Calculated properties

Sc5C (R-3m, no. 166), oxygen incorporated on the carbon sublattice, 1 in 4 by HSE06 -> substitutional energy -4.68 eV
Rb2TiF5 (P4/mmm, no. 123), ruthenium incorporated on the titanium sublattice, 1 in 4 by r²SCAN -> substitutional energy 6.46 eV
Li4HF3 (Pm-3m, no. 221), oxygen incorporated on the fluorine sublattice, 1 in 12 by PBEsol -> substitutional energy 3.89 eV
Y4AsP2Se (P2/m, no. 10), sulfur incorporated on the selenium sublattice, 1 in 4 by PBEsol -> substitutional energy -0.42 eV
Mg5Ni (P-62m, no. 189), calcium incorporated on the magnesium sublattice (next to 10 Mg and 2 Ni), 1 in 30 by r²SCAN -> substitutional energy 0.60 eV
MgCd6Se3Te4 (R3m, no. 160), bismuth incorporated on the cadmium sublattice (site 5 of 6), 1 in 18 by r2SCAN+D4 -> substitutional energy 1.95 eV
Hf2Nb2VC5 (R3m, no. 160), tungsten incorporated on the vanadium sublattice, 1 in 4 by r²SCAN -> substitutional energy 0.71 eV
La6IrCo (R-3, no. 148), palladium incorporated on the cobalt sublattice, 1 in 4 by HSE06 -> substitutional energy -1.78 eV